Relaxed structures from a DFT study of these cases:
- Ag on Mo's site in MoSi2 (I4/mmm)
- Ag on Si's site in MoSi2 (I4/mmm)
- interstitial Ag in MoSi2 (I4/mmm)
- dissolved Ag in MoSi2 (I4/mmm)
- Ag migration by the interstitial mechanism in MoSi2 (I4/mmm)
- Ag migration by the vacancy mechanism in MoSi2 (I4/mmm)

They can include metastable forms and reference structures, such as a clean host or a free molecule. Learned potentials proposed many of the starting structures, and made any amorphous part.

The perfect supercell (64 Mo and 128 Si atoms), relaxed in r2SCAN:
192
Lattice="12.8072 0 -7.8185 0 -12.8072 -7.8185 -12.8072 0 -7.8185" pbc="T T T"
Si -3.204 -12.805 -20.835
Si -0.002 -12.805 -20.835
Si 3.2 -12.805 -20.835
Si -0.002 -9.603 -20.835
Mo -1.603 -11.204 -19.548
Mo 1.599 -11.204 -19.547
Si -6.406 -12.805 -18.26
Si -3.204 -12.805 -18.26
Si -0.002 -12.805 -18.26
Si 3.2 -12.805 -18.26
Si 6.401 -12.805 -18.26
Si -3.204 -9.603 -18.26
Si -0.002 -9.603 -18.26
Si 3.199 -9.603 -18.26
Si -0.002 -6.401 -18.26
Si -8.007 -11.204 -16.926
Si -4.805 -11.204 -16.926
Si -1.603 -11.204 -16.926
Si 1.599 -11.204 -16.926
Si 4.8 -11.204 -16.926
Si 8.002 -11.204 -16.926
Si -4.805 -8.002 -16.926
Si -1.603 -8.002 -16.926
Si 1.599 -8.002 -16.926
Si 4.801 -8.002 -16.926
Si -1.603 -4.801 -16.925
Si 1.599 -4.801 -16.926
Mo -9.607 -12.805 -15.638
Mo -6.406 -12.805 -15.638
Mo -3.204 -12.805 -15.638
Mo -0.002 -12.805 -15.638
Mo 3.2 -12.805 -15.638
Mo 6.401 -12.805 -15.638
Mo 9.603 -12.805 -15.638
Mo -6.406 -9.603 -15.638
Mo -3.204 -9.603 -15.638
Mo -0.002 -9.603 -15.638
Mo 3.2 -9.603 -15.638
Mo 6.401 -9.603 -15.638
Mo -3.204 -6.401 -15.638
Mo -0.002 -6.402 -15.638
Mo 3.2 -6.401 -15.638
Mo -0.002 -3.2 -15.638
Si -11.208 -11.204 -14.351
Si -8.007 -11.204 -14.35
Si -4.805 -11.204 -14.351
Si -1.603 -11.204 -14.351
Si 1.599 -11.204 -14.351
Si 4.801 -11.204 -14.35
Si 8.002 -11.204 -14.351
Si 11.204 -11.204 -14.351
Si -8.007 -8.002 -14.351
Si -4.805 -8.002 -14.35
Si -1.603 -8.002 -14.35
Si 1.599 -8.002 -14.351
Si 4.8 -8.002 -14.351
Si 8.002 -8.002 -14.35
Si -4.805 -4.8 -14.35
Si -1.603 -4.8 -14.35
Si 1.599 -4.801 -14.351
Si 4.801 -4.801 -14.351
Si -1.603 -1.599 -14.351
Si 1.599 -1.599 -14.35
Si -6.406 -12.805 -13.016
Si -3.204 -12.805 -13.017
Si -0.002 -12.805 -13.017
Si 3.199 -12.805 -13.016
Si 6.401 -12.805 -13.016
Si -9.608 -9.603 -13.017
Si -6.406 -9.603 -13.016
Si -3.204 -9.603 -13.017
Si -0.002 -9.603 -13.017
Si 3.2 -9.603 -13.016
Si 6.401 -9.603 -13.017
Si 9.603 -9.603 -13.017
Si -9.608 -6.401 -13.017
Si -6.406 -6.401 -13.016
Si -3.204 -6.401 -13.016
Si -0.002 -6.401 -13.016
Si 3.2 -6.401 -13.017
Si 6.401 -6.401 -13.017
Si 9.603 -6.401 -13.016
Si -6.406 -3.2 -13.016
Si -3.204 -3.2 -13.016
Si -0.002 -3.2 -13.017
Si 3.2 -3.2 -13.016
Si 6.401 -3.2 -13.016
Mo -8.007 -11.204 -11.729
Mo -4.805 -11.204 -11.729
Mo -1.603 -11.204 -11.729
Mo 1.598 -11.204 -11.729
Mo 4.8 -11.204 -11.729
Mo 8.002 -11.204 -11.729
Mo -11.209 -8.002 -11.729
Mo -8.007 -8.002 -11.729
Mo -4.805 -8.002 -11.729
Mo -1.603 -8.002 -11.729
Mo 1.599 -8.002 -11.729
Mo 4.8 -8.002 -11.729
Mo 8.002 -8.002 -11.729
Mo 11.204 -8.002 -11.729
Mo -8.007 -4.8 -11.729
Mo -4.805 -4.8 -11.729
Mo -1.603 -4.801 -11.729
Mo 1.599 -4.8 -11.729
Mo 4.801 -4.8 -11.729
Mo 8.002 -4.801 -11.729
Mo -4.805 -1.599 -11.729
Mo -1.603 -1.599 -11.729
Mo 1.599 -1.599 -11.729
Mo 4.8 -1.598 -11.729
Si -3.204 -12.805 -10.441
Si -0.002 -12.805 -10.441
Si 3.199 -12.805 -10.441
Si -6.406 -9.603 -10.441
Si -3.204 -9.603 -10.441
Si -0.002 -9.603 -10.441
Si 3.2 -9.603 -10.441
Si 6.401 -9.603 -10.441
Si -9.608 -6.401 -10.441
Si -6.406 -6.401 -10.441
Si -3.204 -6.401 -10.441
Si -0.002 -6.401 -10.441
Si 3.2 -6.401 -10.441
Si 6.401 -6.401 -10.441
Si 9.603 -6.401 -10.441
Si -9.608 -3.2 -10.441
Si -6.406 -3.2 -10.441
Si -3.204 -3.2 -10.441
Si -0.002 -3.2 -10.441
Si 3.2 -3.2 -10.441
Si 6.401 -3.199 -10.441
Si 9.603 -3.2 -10.441
Si -1.603 -11.204 -9.107
Si 1.599 -11.204 -9.107
Si -4.805 -8.002 -9.107
Si -1.603 -8.002 -9.107
Si 1.599 -8.002 -9.107
Si 4.801 -8.002 -9.107
Si -8.007 -4.8 -9.107
Si -4.805 -4.801 -9.107
Si -1.603 -4.801 -9.107
Si 1.599 -4.801 -9.107
Si 4.801 -4.801 -9.107
Si 8.002 -4.801 -9.107
Si -11.208 -1.599 -9.107
Si -8.007 -1.599 -9.107
Si -4.805 -1.599 -9.107
Si -1.603 -1.599 -9.107
Si 1.599 -1.599 -9.107
Si 4.801 -1.599 -9.107
Si 8.002 -1.599 -9.107
Si 11.204 -1.599 -9.107
Mo -0.002 -12.805 -7.82
Mo -3.204 -9.603 -7.82
Mo -0.002 -9.603 -7.82
Mo 3.2 -9.603 -7.82
Mo -6.406 -6.401 -7.82
Mo -3.204 -6.401 -7.819
Mo -0.002 -6.401 -7.82
Mo 3.2 -6.401 -7.82
Mo 6.402 -6.401 -7.82
Mo -9.607 -3.2 -7.82
Mo -6.406 -3.2 -7.819
Mo -3.204 -3.2 -7.82
Mo -0.002 -3.2 -7.82
Mo 3.2 -3.2 -7.82
Mo 6.402 -3.2 -7.82
Mo 9.603 -3.2 -7.819
Si -1.603 -8.002 -6.532
Si 1.599 -8.002 -6.532
Si -4.805 -4.8 -6.532
Si -1.603 -4.801 -6.532
Si 1.599 -4.801 -6.532
Si 4.801 -4.801 -6.532
Si -8.007 -1.599 -6.532
Si -4.805 -1.599 -6.532
Si -1.603 -1.599 -6.532
Si 1.599 -1.599 -6.532
Si 4.801 -1.599 -6.532
Si 8.002 -1.599 -6.532
Si -0.002 -6.401 -5.198
Si -3.204 -3.2 -5.198
Si -0.002 -3.2 -5.198
Si 3.2 -3.2 -5.198
Mo -1.603 -4.801 -3.91
Mo 1.598 -4.8 -3.91
Mo -4.805 -1.599 -3.91
Mo -1.603 -1.599 -3.91
Mo 1.598 -1.599 -3.91
Mo 4.8 -1.599 -3.91
Si -0.002 -3.2 -2.623
